Calculated properties

Within r2SCAN, the (112̄0) face of rhombohedral Ti₂GeN (R3̄m) (slab thickness = 4.5 Å) is found to have an electronic DOS in a window of about ±0.2 eV centered on the Fermi energy of 0.705 states/eV per atom.